First-principles data

[DFT-PBEsol] Ac1 Se4 Tl2 Y1 (space group P2/m, No. 10), neutral antisite Y on the Tl sublattice (site 1 of 2), 32-atom supercell, referenced to the pure elements: E_form = -1.15 eV
[DFT (LDA)] Ag1 Ca5 (space group C2/m, No. 12), neutral missing Ca atom (10-fold site), 36-site supercell, μ_Ag at the Ag-rich limit (remark: doubtful: it includes the strain energy of another functional's geometry): E_form = 1.25 eV
[DFT-PBEsol] As1 La6 P2 Te3 (space group P1̄, No. 2), neutral P self-interstitial, 36-atom supercell, referenced to the pure elements: E_form = 1.41 eV
[OFR2] Ca2Pt3CuAs4 (space group P-4m2), neutral As vacancy (site 3 of 3), 30-atom cell, from the pure elements (remark: doubtful: it includes the strain energy of another functional's geometry): E_form = 2.45 eV
[DFT-PBEsol] Sc3RuPd2 (space group P4/mmm), neutral Sc-on-Ru antisite, 24-atom cell, from the pure elements: E_form = 2.39 eV
[hybrid DFT (HSE06)] La2 Ru5 Si4 (space group Fmmm, No. 69), neutral H interstitial defect, 33-atom supercell, referenced to the pure elements (remark: doubtful: it includes the strain energy of another functional's geometry): E_form = -0.59 eV
[MACE-MPA-0 (machine-learned potential)] Co2 Ga3 Ti3 (space group P31m, No. 157), neutral antisite Ga on the Ti sublattice, 24-atom supercell, referenced to the pure elements: E_form = 1.04 eV
[hybrid DFT (HSE06)] Cr1 O6 Sr2 Ta1 (space group I4/m, No. 87), neutral missing O atom (4-fold site), 30-atom supercell, referenced to the pure elements (remark: not the ground state; doubtful: it includes the strain energy of another functional's geometry): E_form = 5.84 eV
[hybrid DFT (HSE06)] Ag1 F6 Rb1 Si1 (space group P312, No. 149), neutral Si self-interstitial, 27-atom supercell, referenced to the pure elements (remark: doubtful: it includes the strain energy of another functional's geometry): E_form = 4.13 eV
[hybrid DFT (HSE06)] BaSrAu4 (space group P6/mmm), neutral Sr-on-Ba antisite, 24-atom cell, from the pure elements (remark: doubtful: it includes the strain energy of another functional's geometry): E_form = 0.13 eV
[hybrid DFT (HSE06)] Ti3Nb2Ru6Al (space group Pmm2), neutral Al-on-Nb antisite (site 2 of 2), 24-atom cell, from the pure elements (remark: doubtful: it includes the strain energy of another functional's geometry): E_form = -1.74 eV
[SevenNet-l3i5 (machine-learned potential)] Eu2Sn2O7 (space group Fd-3m), neutral Eu vacancy, 44-atom cell, from the pure elements: E_form = 10.74 eV
[r2SCAN+D3(BJ)+SOC] AgIn3Sb2Te2 (space group P-4m2), neutral In-on-Te antisite, 32-atom cell, from the pure elements (remark: doubtful: it includes the strain energy of another functional's geometry): E_form = 1.96 eV
[rSCAN] Pb2 S1 Se3 Sn2 (space group R3̄m, No. 166), neutral antisite S on the Se sublattice (next to 3 Pb and 3 Sn), 32-atom supercell, referenced to the pure elements (remark: doubtful: it includes the strain energy of another functional's geometry): E_form = 0.01 eV
[DFT (r2SCAN)] Ga4Al2N3P3 (space group P2), neutral Al vacancy (site 2 of 2), 24-atom cell, from the pure elements: E_form = 3.75 eV
[optB88-vdW] C2 Ge1 Si3 (space group C222, No. 21), neutral antisite Ge on the Si sublattice (next to 3 C and 1 Ge), 24-atom supercell, referenced to the pure elements (remark: doubtful: it includes the strain energy of another functional's geometry): E_form = 0.88 eV